{"formula": "Tl2As2TiS6", "sg": "P-3", "xc": "PET-MAD-S 1.6 (machine-learned potential)", "heat of formation [eV per atom]": -0.69}
{"formula": "VTaSi2", "sg": "Cmmm", "case": "on the lattice of HfTaSi2", "xc": "PBE", "⟨dNN⟩ [Å]": 2.624, "average distance from the V site to its 12 nearest neighbors [Å]": 2.858}
{"formula": "titanium orthosilicate", "sg": "F-43m", "xc": "PBE", "remark": "without LO-TO splitting", "maximum zone-center phonon frequency (no LO-TO splitting) [cm-1]": 1050}
{"formula": "PbSn2Se3", "sg": "P-3m1", "xc": "PBE", "remark": "without LO-TO splitting", "maximum zone-center phonon frequency (no LO-TO splitting) [cm-1]": 151}
{"formula": "Sr2HfFeO6", "sg": "Fm-3m", "case": "-0.8% biaxial strain in the (001) plane", "xc": "r²SCAN", "V/N [Å3/atom]": 11.9}
{"formula": "AlNbO6Pb2", "sg": "P4/mmm", "xc": "PBE", "V/N [Å3/atom]": 12.5}
{"formula": "CP2W3", "sg": "R32", "xc": "PBEsol", "calculated E_gap [eV]": 0.00}
{"formula": "cupric chloride", "sg": "P-3m1", "xc": "r2SCAN+D3(BJ)", "heat of formation [eV per atom]": -0.67, "experimental value": "CuCl2 (C2/m): formation enthalpy -51.63 kcal/mol, or -0.7463 eV/atom"}
{"formula": "L12 Fe3Ga", "sg": "Pm-3m", "xc": "PBE", "N(E) within ~0.2 eV of EF [states/eV per atom]": 0.461, "⟨vF⟩ [10⁵ m/s]": 2.822, "degree of spin polarisation around EF [%]": -39.59, "shear modulus (VRH average) [GPa]": 58.27, "Young's modulus (Voigt–Reuss–Hill average) [GPa]": 156.9, "elastic modulus C11 [GPa]": 194.9}
{"formula": "Al3Ga5S2Se6", "sg": "P3m1", "xc": "SevenNet-0+D3(BJ) (machine-learned potential)", "heat of formation [eV per atom]": -0.65}
{"formula": "AsBiCoRh", "sg": "P3m1", "xc": "PET-OMat-S (machine-learned potential)", "remark": "without LO-TO splitting", "maximum zone-center phonon frequency (no LO-TO splitting) [cm-1]": 240}
{"formula": "ScGa2AlN4", "sg": "P-42m", "case": "+1% biaxial strain in the (001) plane, other dimensions held", "xc": "PBE", "hole eff. mass (directional harmonic avg.) [m_0]": 1.691}
{"formula": "MnSTe", "sg": "P-6m2", "xc": "LDA (VWN)", "N(E) within ~0.2 eV of EF [states/eV per atom]": 0.653, "degree of spin polarisation around EF [%]": 71.43, "maximum local spin moment [μB]": 1.614}
{"formula": "alpha-aluminium arsenate", "case": "+0.8% uniaxial strain along [0001]", "xc": "PBE", "energy difference ΔE with respect to the unstrained lattice [meV atom⁻¹]": 0.179, "σ (uniaxial, tension positive) [GPa]": 0.573}
{"formula": "Cu3Te2", "sg": "P4mm", "xc": "PBEsol", "heat of formation [eV per atom]": -0.04}
{"formula": "ordered Ga0.5Al0.5As", "sg": "P3m1", "xc": "WC", "calculated Eg^dir [eV]": 0.660}
{"formula": "ordered Hf0.25Ti0.75O2", "sg": "P3m1", "xc": "SevenNet-l3i5 (machine-learned potential)", "V/N [Å3/atom]": 26.0}
{"formula": "ZrTi2MoN4", "sg": "R3m", "xc": "PET-MAD-S 1.6 (machine-learned potential)", "bulk modulus B [GPa]": 245}
{"formula": "Ir11Ni", "sg": "P-6m2", "xc": "PBE", "N(E) within ~0.4 eV of EF [states/eV per atom]": 1.300}
{"formula": "CuGaO4Si", "sg": "Cc", "case": "+1% biaxial strain in the (001) plane", "xc": "SevenNet-l3i5 (machine-learned potential)", "remark": "doubtful: it relaxed to a cell whose proportions differ from the given one's by over 8%", "V/N [Å3/atom]": 11.8}
{"formula": "ordered Ga0.125Al0.875N", "sg": "Pmm2", "case": "+1.5% uniaxial strain along [001], other dimensions held", "xc": "PBEsol", "energy difference ΔE with respect to the unstrained lattice [meV atom⁻¹]": 2.018, "σ (uniaxial, tension positive) [GPa]": 4.239}
{"formula": "indium monoselenide", "case": "two-dimensional (2D) nanosheet, +2% biaxial strain in its plane", "xc": "PBE", "E_vac − E_CBM [eV]": 4.78}
{"formula": "CsF5Pd2", "sg": "Imma", "case": "+2.25% biaxial strain in the (001) plane", "xc": "PBE", "longest Cs bond length in the first coordination shell [Å]": 3.321, "ε⊥ (normal to the (001) plane) [%]": -2.221}
{"formula": "GeW", "sg": "Pmma", "xc": "PBE", "heat of formation [eV per atom]": 0.51}
{"formula": "Hf5Nb", "sg": "Pmm2", "xc": "PET-OMAD-S (machine-learned potential)", "remark": "without LO-TO splitting", "maximum zone-center phonon frequency (no LO-TO splitting) [cm-1]": 145}
{"formula": "hexagonal sodium antimonide", "case": "+1% uniaxial strain along [1-100]", "xc": "HSE06@PBE", "calculated Eg^dir [eV]": 1.023, "experimental value": "Na3Sb (hexagonal, Na3As type, P63/mmc): band gap 1.1 eV (n-type)"}
{"formula": "L12 GeNi3", "xc": "PBE", "remark": "doubtful", "N(E) within ~0.2 eV of EF [states/eV per atom]": 0.498}
{"formula": "GaO3Sc", "sg": "R32", "case": "on the lattice of ScAlO3", "xc": "r2SCAN+rVV10", "effective mass of electrons [m_0]": 0.57}
{"formula": "Cs4CdNi3F12", "sg": "R-3m", "xc": "PBEsol+U", "net magnetization [μ_B/atom]": 0.30}
{"formula": "BrGe3I5", "sg": "P3m1", "xc": "optB88-vdW", "elastic modulus C33 [GPa]": 24.14, "elastic modulus C44 [GPa]": 5.43, "Poisson's ratio (Voigt–Reuss–Hill average)": 0.291}
{"formula": "Fe2O6SrZr", "sg": "Imm2", "case": "+0.5% biaxial strain in the (001) plane", "xc": "rigid-ion Morse (force field)", "V/N [Å3/atom]": 11.6}
{"formula": "Ba3O9Ti2Zr", "sg": "P-3m1", "xc": "MACE-MPA-0 (machine-learned potential)", "shear modulus (VRH average) [GPa]": 93.16, "Young's modulus (Voigt–Reuss–Hill average) [GPa]": 233.4, "elastic modulus C11 [GPa]": 285.9, "elastic modulus C12 [GPa]": 96.90, "elastic modulus C13 [GPa]": 91.25, "elastic modulus C33 [GPa]": 284.5}